Simulation summary

According to r2SCAN meta-GGA, SrNiSiN [P4/nmm, #129] has an average atomic basin volume of strontium from Bader analysis of 16.9 Å3, an average atomic basin volume of nickel from Bader analysis of 15.0 Å3, an average atomic basin volume of silicon from Bader analysis of 11.8 Å3 and an average atomic basin volume of nitrogen from Bader analysis of 18.3 Å3.
At the r2SCAN meta-GGA level, Ba4HfNb9O18 [P4/mmm, #123] shows an average atomic basin volume of barium from Bader analysis of 21.9 Å3, an average atomic basin volume of hafnium from Bader analysis of 9.8 Å3, an average atomic basin volume of niobium from Bader analysis of 12.2 Å3 and an average atomic basin volume of oxygen from Bader analysis of 12.4 Å3.
At the r²SCAN+rVV10 level, C20H20Cl2N2O4 [P-1] shows an average atomic basin volume of carbon from Bader analysis of 9.5 Å3, an average atomic basin volume of hydrogen from Bader analysis of 5.7 Å3, an average atomic basin volume of oxygen from Bader analysis of 16.6 Å3, an average atomic basin volume of nitrogen from Bader analysis of 13.3 Å3 and an average atomic basin volume of chlorine from Bader analysis of 28.2 Å3.
At the r2SCAN meta-GGA level, Sr2Pt4InAs3 [P-4m2, #115] shows an average atomic basin volume of strontium from Bader analysis of 18.0 Å3, an average atomic basin volume of platinum from Bader analysis of 23.8 Å3, an average atomic basin volume of indium from Bader analysis of 18.4 Å3 and an average atomic basin volume of arsenic from Bader analysis of 19.1 Å3.
At the r²SCAN+U level, TlUCl5 [C2/c, #15] shows an average atomic basin volume of thallium from Bader analysis of 33.7 Å3, an average atomic basin volume of uranium from Bader analysis of 19.2 Å3 and an average atomic basin volume of chlorine from Bader analysis of 34.6 Å3.
According to r2SCAN meta-GGA, RaSrP6 [Cm] has an average atomic basin volume of radium from Bader analysis of 29.2 Å3, an average atomic basin volume of strontium from Bader analysis of 20.5 Å3 and an average atomic basin volume of phosphorus from Bader analysis of 24.3 Å3.
At the r2SCAN meta-GGA level, MgTi2Pt3 [Cmmm, #65] shows an average atomic basin volume of magnesium from Bader analysis of 5.1 Å3, an average atomic basin volume of titanium from Bader analysis of 9.7 Å3 and an average atomic basin volume of platinum from Bader analysis of 22.7 Å3.
At the r2SCAN meta-GGA level, Ba2SrAl2Ge2 [Immm, #71] shows an average atomic basin volume of barium from Bader analysis of 31.9 Å3, an average atomic basin volume of strontium from Bader analysis of 21.7 Å3, an average atomic basin volume of aluminum from Bader analysis of 20.3 Å3 and an average atomic basin volume of germanium from Bader analysis of 42.7 Å3.